Computed values

Q: What does r²SCAN give for tetragonal GaZn₂Y₅ (I4/mcm)?
A: The unsigned quadrupole coupling constant (QCC) of Ga is 15.6 MHz and the highest zero-field quadrupole resonance frequency of the Ga nuclei is 7.79 MHz.

Q: What does r²SCAN give for SrCuZnAl (R3m)?
A: The plasma frequency is 5.23 eV, the r.m.s. Fermi speed is 7.80 ×10⁵ m/s, the resistivity–mean free path product (ρλ) is 15.1 ×10⁻¹⁶ Ω m², the minimum unscreened plasma frequency is 3.20 eV, the largest intraband plasma frequency is 5.99 eV and the resistivity–mean free path product along the best axis is 12.0 ×10⁻¹⁶ Ω m².

Q: What does r²SCAN+U shifted to the HSE06 gap give for CoCrF5 (Immm)?
A: The long-wavelength index of refraction is 1.55, the electronic dielectric constant is 2.39, the RI at 589 nm is 1.56, the optical birefringence (λ → ∞) is 0.033, the birefringence (λ = 589 nm) is 0.038 and the Abbe value is 51.

Q: What does r²SCAN give for La2SbS5Br (Pnma)?
A: The electron density-of-states effective mass is 2.0 m0, the effective DOS Nc (T = 300 K) is 7.1e+19 cm⁻³, the CB1–CB2 separation is 0.00 eV, the hole eff. mass is 1.7 m0, the hole density-of-states effective mass is 5.9 m0 and the effective valence band density of states (300 K) is 3.6e+20 cm⁻³.

Task: estimate the r²SCAN result for TmRuSi (Pnma).
Answer: ⟨ε2^inter⟩ (800–2500 nm) 27

Task: estimate the HSE result for monoclinic SnFe₂Cl₈ (C2/m).
Answer: magnitude of the largest Fe magnetic moment within atomic spheres 3.89 μ_B and magnitude of the largest Cl magnetic moment within atomic spheres 0.18 μ_B

Task: estimate the r²SCAN+rVV10 result for InGa2Bi2 (P4/mbm).
Answer: real permittivity ε′ at 633 nm -38 and imaginary part of the relative permittivity at 633 nm 38

Task: estimate the r²SCAN+rVV10 result for orthorhombic La₄GeSbN (Cmcm).
Answer: enthalpy of formation -1.2 eV atom⁻¹

Q: What does r²SCAN give for Sr3Ir2In3 (Cmcm)?
A: The ε2^inter(3 eV) is 9.1 and the ε2^inter(5 eV) is 3.2.

Q: What does r²SCAN give for monoclinic MnTi₄Hf (C2/m)?
A: The unscreened intraband plasma energy is 2.75 eV, the minimum unscreened plasma energy over polarizations is 2.42 eV, the lowest plasmon frequency is 14.72 eV, the fraction of incident sunlight absorbed by an opaque specimen is 41 %, the visible light transmission (VLT) through a 10 nm film is 16 % and the hyperbolic bandwidth is 0.00 eV.

Task: estimate the r²SCAN result for BaAu12 (I4/mmm).
Answer: closest Au–Au contact distance 2.78 Å and Ba–Au nearest-neighbor distance 3.34 Å

Q: What does r²SCAN+rVV10 shifted to the HSE06 gap give for C22H44N2O4 (P-1)?
A: The long-wavelength index of refraction is 1.59, the electronic dielectric constant is 2.52, the RI at 589 nm is 1.60, the optical birefringence (λ → ∞) is 0.060, the birefringence (λ = 589 nm) is 0.063 and the Abbe value is 67.

Task: estimate the r²SCAN result for tetragonal Zn₂Pt₃Ta (P4/mmm).
Answer: plasma frequency 5.91 eV, r.m.s. Fermi speed 7.72 ×10⁵ m/s, resistivity–mean free path product (ρλ) 11.8 ×10⁻¹⁶ Ω m², minimum unscreened plasma frequency 5.78 eV, largest intraband plasma frequency 6.14 eV and resistivity–mean free path product along the best axis 11.2 ×10⁻¹⁶ Ω m²

Task: estimate the r²SCAN+rVV10 shifted to the HSE06 gap result for monoclinic TaInTl₂Cl₈ (P2/m).
Answer: optical absorption edge at 10 μm⁻¹ (direct transitions only) 1.47 eV and ideal solar cell efficiency η (thickness L = 0.5 μm, direct absorption) 32.8 %

Task: estimate the r²SCAN+rVV10 result for Cs2HgF (C2/m).
Answer: Fermi-level DOS projected onto Hg 5d orbitals (per eV per Hg atom) 0.004 and Fermi-level DOS projected onto F 2p orbitals (per eV per F atom) 0.007

Q: What does r²SCAN+rVV10 give for triclinic C₂₅H₃₅NO₄ (P1)?
A: The mean Bader charge on carbon atoms is 0.18 e, the mean Bader charge on hydrogen atoms is 0.04 e, the mean Bader charge on oxygen atoms is -1.16 e and the mean Bader charge on nitrogen atoms is -1.28 e.

Q: What does r²SCAN give for tetragonal Zr₃Mg₄ (I4/mmm)?
A: The enthalpy of formation is 0.0 eV atom⁻¹.

Task: estimate the r²SCAN result for orthorhombic Zn₅Pt₆Pd (Immm).
Answer: CIELAB lightness L* 82, CIELAB a* -2, yellowness (b*) 4 and CIE 1976 a,b chroma 4

Q: What does r²SCAN give for cubic Ga₄Mo (Im-3m)?
A: The ε2^inter(0.5 eV) is 13, the ε2^inter(0.75 eV) is 12, the ε2^inter(1 eV) is 11, the ε2^inter(1.25 eV) is 11, the ε2^inter(1.5 eV) is 11 and the ε2^inter(2 eV) is 13.

Q: What does r²SCAN give for tetragonal Ru₂V₂Y (I4/mmm)?
A: The enthalpy of formation is -0.3 eV atom⁻¹.

Q: What does r²SCAN+rVV10 give for monoclinic Rb₂CsGe₂Cl₇ (C2/m)?
A: The mean Bader charge on cesium atoms is 0.89 e, the mean Bader charge on rubidium atoms is 0.88 e, the mean Bader charge on germanium atoms is 1.16 e and the mean Bader charge on chlorine atoms is -0.71 e.

Task: estimate the r²SCAN result for orthorhombic SnGa₅ (Cmmm).
Answer: real permittivity ε′ at 633 nm -54 and imaginary part of the relative permittivity at 633 nm 29

Q: What does r²SCAN give for tetragonal Cu₄Nb₅Si₄ (I4/m)?
A: The shear modulus is 108 GPa, the elastic modulus (E) is 274 GPa, the Poisson's ratio σ is 0.27, the crystallographic density Dx is 7.42 g/cm3, the inverse volume compressibility is 194 GPa and the universal anisotropy factor AU is 0.20.

Task: estimate the r²SCAN result for trigonal IrLu₂Ba₃O₉ (P-3m1).
Answer: electron density-of-states effective mass 5.6 m0, effective DOS Nc (T = 300 K) 3.3e+20 cm⁻³, energy of the next same-spin conduction band above the lowest conduction band 0.07 eV, hole eff. mass 3.1 m0, hole density-of-states effective mass 7.1 m0 and effective valence band density of states (300 K) 4.8e+20 cm⁻³